Simulation summary

## Sc3Ir4Ga8 in No. 225
r2SCAN results
density: 10.29 g/cm³
energy above competing phases: 12 meV/atom
cohesive energy: 4.96 eV/atom
states at Fermi level: 0.34 per eV per atom

## beta-W
PBEsol results
density: 19.16 g/cm³
energy above competing phases: 96 meV/atom
states at Fermi level: 0.34 per eV per atom
experiment: density 19 g/cm³ (β (A15))

## LiTi16C8As7 in No. 187
r2SCAN results
density: 5.44 g/cm³
energy above competing phases: 90 meV/atom
cohesive energy: 5.86 eV/atom
states at Fermi level: 0.52 per eV per atom

## NiRh2 in No. 139
r2SCAN results
density: 11.31 g/cm³
energy above competing phases: 51 meV/atom
cohesive energy: 5.13 eV/atom
states at Fermi level: 1.30 per eV per atom

## Ba2P2S6 in No. 14
r2SCAN results
density: 3.32 g/cm³
energy above competing phases: -66 meV/atom
cohesive energy: 4.25 eV/atom

## Ni8ZnSi2 in Immm
r2SCAN results
density: 8.13 g/cm³
energy above competing phases: 48 meV/atom
cohesive energy: 4.68 eV/atom
states at Fermi level: 0.55 per eV per atom

## Ag2GeTeSe2 in Imm2
r²SCAN+rVV10 results
density: 5.86 g/cm³
energy above competing phases: 38 meV/atom
cohesive energy: 3.20 eV/atom
states at Fermi level: 0.01 per eV per atom

## SrPb2(BO3)2 in No. 147
r²SCAN+rVV10 results
density: 5.54 g/cm³
energy above competing phases: 33 meV/atom
cohesive energy: 5.73 eV/atom